DFT results

Calculations on Ta5N6 (space group P63/mcm) (+1% uniaxial strain along [11-20]) with PBE (remark: doubtful) yield a near-Fermi-level density of states (DOS, window half-width ≈ 0.4 eV) of 0.281 states/eV per atom. Calculations on WMoS3Se (space group Cm) with GFN1-xTB (tight binding) (remark: doubtful: it relaxed to a cell whose proportions differ from the given one's by over 8%) yield a cell volume per atom of 18 Å^3/atom.